First-principles data

We ran r²SCAN on ordered Ge1.75Si0.25C in No. 156 and found that its unit cell dimension a is 3.436 Å and its cell parameter along the c axis is 17.69 Å.
We ran GGA-PBEsol on a Cd atom occupying a Pt lattice site (CdPt) in L10 PtNi in No. 123 (x_Cd = 12.5%) and found that its unit cell dimension a is 2.700 Å, its cell parameter along the c axis is 3.569 Å, its average distance from the dopant site to its 12 nearest neighbors is 2.676 Å and its relative variation of the volume per atom is 1.424 %.
We ran HSE on CaGa2SiN4 in I-42m and found that its unit cell dimension a is 4.894 Å, its cell parameter along the c axis is 7.809 Å, its D_calc is 4.681 g/cm^3, its mean nearest-neighbor separation is 1.873 Å and its smallest interatomic separation is 1.742 Å.
When hexagonal close-packed Al is calculated with r²SCAN, the unit cell dimension a is 2.821 Å and the cell parameter along the c axis is 4.645 Å.
We ran r²SCAN on ordered Ga1.5Al1.5BP4 in No. 160 and found that its unit cell dimension a is 3.712 Å and its cell parameter along the c axis is 73.40 Å.
When ZnCaBaS3 in No. 63 is calculated with r²SCAN, the unit cell dimension a is 4.079 Å, the lattice parameter b is 13.66 Å and the cell parameter along the c axis is 10.60 Å.
When Sb substituting for Se in H2VSeO5 in P-1 (1 in 4) is calculated with rVV10, the unit cell dimension a is 5.848 Å, the lattice parameter b is 6.196 Å, the cell parameter along the c axis is 6.383 Å, the average distance from the dopant site to its 3 nearest neighbors is 2.048 Å and the relative variation of the volume per atom is 0.797 %.
When a vanadium atom occupying a Mg lattice site in CaTi2O4-type Al2MgO4 (1 in every 10 substituted) is calculated with HSE, the unit cell dimension a is 2.778 Å, the lattice parameter b is 9.180 Å, the cell parameter along the c axis is 9.374 Å and the relative variation of the volume per atom is 0.611 %.
When a Li atom occupying an Ag lattice site (LiAg) in AgNCO in No. 11 (1 in every 8 substituted) is calculated with r2SCAN+D3(BJ), the unit cell dimension a is 3.334 Å and the relative variation of the volume per atom is -1.500 %.
We ran r²SCAN on Zn2Cd4S3Te3 in No. 1 and found that its unit cell dimension a is 4.281 Å, its lattice parameter b is 7.501 Å and its cell parameter along the c axis is 11.26 Å.
When ZrTaMo2S8 in Pmm2 is calculated with r2SCAN+D3(BJ), the unit cell dimension a is 3.295 Å, the lattice parameter b is 12.22 Å and the cell parameter along the c axis is 5.759 Å.
We ran HSE on TiSi4C5 in No. 44 and found that its unit cell dimension a is 3.110 Å, its lattice parameter b is 15.74 Å and its cell parameter along the c axis is 4.416 Å.
When NiSiGe in No. 123 is calculated with r²SCAN, the unit cell dimension a is 3.906 Å, the cell parameter along the c axis is 11.14 Å, the D_calc is 6.229 g/cm^3, the mean nearest-neighbor separation is 2.372 Å and the mean bond length at the Ni site for 8-fold coordination is 2.401 Å.
We ran r²SCAN on Al2Ni3Ca in No. 191 and found that its unit cell dimension a is 5.249 Å and its cell parameter along the c axis is 3.743 Å.
When a Zn atom occupying an Al lattice site (ZnAl) (next to 4 As) in ordered In0.6Al0.4As0.8Sb0.2 in No. 5 (1 in every 6 substituted) is calculated with r²SCAN, the unit cell dimension a is 5.988 Å, the lattice parameter b is 30.38 Å, the cell parameter along the c axis is 4.208 Å, the average distance from the dopant site to its 4 nearest neighbors is 2.497 Å and the relative variation of the volume per atom is -0.120 %.
We ran r²SCAN on Mo4TaTi in No. 65 and found that its unit cell dimension a is 4.469 Å, its lattice parameter b is 9.612 Å and its cell parameter along the c axis is 4.467 Å.
When Hg3SSe2 in No. 8 is calculated with r²SCAN, the unit cell dimension a is 7.459 Å, the lattice parameter b is 12.93 Å and the cell parameter along the c axis is 7.057 Å.
We ran r²SCAN on Cd substituting for Mg in MgBeSi2P4 in I-4 (1 in 4) and found that its unit cell dimension a is 5.370 Å, its cell parameter along the c axis is 10.41 Å, its average distance from the dopant site to its 4 nearest neighbors is 2.497 Å and its relative variation of the volume per atom is 0.218 %.
We ran r²SCAN on As substituting for Te in Cs6OTe2 in Fm-3m (12.5% As) and found that its unit cell dimension a is 11.55 Å, its average distance from the dopant site to its 12 nearest neighbors is 4.063 Å and its relative variation of the volume per atom is -0.577 %.
When a Ge atom occupying an As lattice site (GeAs) (site 4 of 4) in BiAs2S4 in No. 1 (1 in every 8 substituted) is calculated with r²SCAN, the unit cell dimension a is 7.242 Å, the lattice parameter b is 7.315 Å, the cell parameter along the c axis is 8.085 Å and the relative variation of the volume per atom is -0.703 %.
When a Se atom occupying a Sb lattice site (SeSb) in CuMgSb in No. 36 (1 in every 8 substituted) is calculated with r²SCAN, the unit cell dimension a is 4.327 Å, the lattice parameter b is 7.475 Å, the cell parameter along the c axis is 7.211 Å, the average distance from the dopant site to its 10 nearest neighbors is 2.945 Å and the relative variation of the volume per atom is -0.403 %.
When a Ni atom occupying a Zn lattice site (NiZn) (next to 6 La and 3 Mg) in ZnLaMg in No. 157 (1 in every 9 substituted) is calculated with r²SCAN, the unit cell dimension a is 7.479 Å, the cell parameter along the c axis is 4.622 Å, the average distance from the dopant site to its 9 nearest neighbors is 3.035 Å and the relative variation of the volume per atom is -1.454 %.
When Al3Ga2BN6 in No. 146 is calculated with HSE, the unit cell dimension a is 5.267 Å and the cell parameter along the c axis is 14.70 Å.
When ZnSiO3 in Ibam is calculated with r²SCAN, the unit cell dimension a is 9.358 Å, the lattice parameter b is 10.87 Å and the cell parameter along the c axis is 5.475 Å.
We ran rVV10 on a Ga atom occupying a Hg lattice site (GaHg) (site 1 of 2) in ZrHg3Se2Cl6 in No. 14 (1 in every 6 substituted) and found that its unit cell dimension a is 6.499 Å, its lattice parameter b is 7.450 Å, its cell parameter along the c axis is 13.68 Å, its average distance from the dopant site to its 2 nearest neighbors is 2.714 Å and its relative variation of the volume per atom is -0.253 %.
When a Cl atom occupying a Br lattice site (ClBr) (next to 1 Ca and 2 Pb) in a sheet of PbCa2Br6 (1 in every 18 substituted) is calculated with HSE, the unit cell dimension a is 4.333 Å, the lattice parameter b is 22.65 Å, the vertical distance between the top and bottom atoms is 3.247 Å, the average distance from the dopant site to its 3 nearest neighbors is 2.862 Å and the relative variation of the area per atom is -0.285 %.
When TiMoWO9 in P4mm is calculated with r²SCAN, the unit cell dimension a is 3.788 Å, the cell parameter along the c axis is 11.75 Å, the D_calc is 4.643 g/cm^3, the mean nearest-neighbor separation is 1.834 Å and the mean bond length at the Ti site for 5-fold coordination is 1.886 Å.
We ran GGA-PBEsol on Fe4MnTi in No. 216 and found that its unit cell dimension a is 6.593 Å.
We ran r²SCAN on CsRbTe in P4/nmm and found that its unit cell dimension a is 6.191 Å, its cell parameter along the c axis is 8.771 Å, its D_calc is 3.418 g/cm^3, its mean nearest-neighbor separation is 3.771 Å and its mean bond length at the Te site for 8-fold coordination is 3.795 Å.
When a Cd atom occupying an Ag lattice site (CdAg) (next to 2 Ag, 4 Cu, 2 In and 3 Sn) in Sn2InCu2Ag3 in No. 6 (1 in every 12 substituted) is calculated with r²SCAN, the unit cell dimension a is 5.958 Å, the lattice parameter b is 4.398 Å, the cell parameter along the c axis is 5.813 Å, the average distance from the dopant site to its 11 nearest neighbors is 3.013 Å and the relative variation of the volume per atom is 1.380 %.
We ran r²SCAN on Mo2WNbSi8 in No. 139 and found that its unit cell dimension a is 4.554 Å and its cell parameter along the c axis is 15.82 Å.
When a Mo atom occupying a Cr lattice site (MoCr) in Cr2B in No. 140 (1 in every 16 substituted) is calculated with r²SCAN, the unit cell dimension a is 5.141 Å, the cell parameter along the c axis is 4.285 Å, the average distance from the dopant site to its 15 nearest neighbors is 2.564 Å and the relative variation of the volume per atom is 2.211 %.